AlGa3N2As2 in Pmm2; r2SCAN; formation energy -0.34 eV/atom
SnW2P in P4mm; HSEsol; bulk modulus 193 GPa
FePdOTe in P4/nmm, external pressure of 3 GPa; MACE-MPA-0 (machine-learned potential) (remark: doubtful: this method may have relaxed the cell to another structure than the given one); volume 16.9 Å³/atom
SnCoCa in P4/nmm; PBEsol+DMFT; largest lasting moment of a d shell in the paramagnet 0.667 μB; largest instantaneous moment of a d shell 1.512 μB; mass enhancement of the quasiparticles 2.136
2H-SnS2, uniaxial strain ε = -0.8% along [11-20]; r²SCAN+rVV10; energy relative to the unstrained cell 0.609 meV/atom; uniaxial stress, positive in tension -1.022 GPa
GaAl5Sb6 in C222; PBEsol; computed band gap 0.91 eV
Cd2Zn3SSe4 in R3m; HSE06; computed smallest direct gap 1.840 eV
SnGaCu in F-43m; r2SCAN; volume 18.9 Å³/atom
Ti3HfC2N2 in Pmmm; HSE06 (remark: doubtful: it includes the strain energy of another functional's geometry); formation energy -1.43 eV/atom
Zn4BeSe5 in R3m; PBEsol; electron effective mass 0.12 m_e
ZnCaSi2 in R-3m; AM05; computed band gap 0.00 eV
Ga2SSe2 in Imm2; PBEsol; volume 23.5 Å³/atom
BaSr5Si2O10 in Fmm2; GW (G0W0@r²SCAN); computed smallest direct gap 5.658 eV
InAl3As4 in P-43m, external pressure of 3 GPa; r2SCAN; lowest optical phonon at the zone centre (negative if imaginary) 71.01 cm⁻¹; mean electronic relative permittivity 8.795; long-wavelength refractive index (mean over directions) 2.966; birefringence (extraordinary less ordinary index) 0.000
InZnRbBr6 in P312; PET-OMAD-S (machine-learned potential); formation energy -1.16 eV/atom
WC-type NbN; PBEsol; density of states within about 0.2 eV of the Fermi level 0.125 states/eV per atom
Al2Ga2Te3Se3 in Cm; vdW-DF-C09; hole mass (harmonic mean over directions) 0.335 m_e
Sc2Co3Ga in R-3m, +0.5% uniaxial strain along [1-100]; LDA; density of states within about 0.2 eV of the Fermi level 1.114 states/eV per atom; energy relative to the unstrained cell 0.100 meV/atom; uniaxial stress, positive in tension 0.989 GPa
NaInSeTe in I212121; LDA (remark: doubtful: it includes the strain energy of another functional's geometry); formation energy -0.63 eV/atom
WCu3 in P63/mmc; PBEsol; computed band gap 0.00 eV
HgCd2MgTe4 in Pm; PBEsol; hole mass (harmonic mean over directions) 0.143 m_e; shear modulus (Hill average) 13.37 GPa; Young's modulus (Hill average) 36.09 GPa; Poisson's ratio (Hill average) 0.350; longitudinal speed of sound in a polycrystal 3.143 km/s
LiNiYSi2 in I-4m2; HSE06; bulk modulus 103 GPa
CuBa2 in C2/m; r²SCAN+rVV10; volume 39.1 Å³/atom
ZrS2Br2 in C2/m; PET-OMat-S+D3(BJ) (machine-learned potential); lowest optical phonon at the zone centre (negative if imaginary) 62.69 cm⁻¹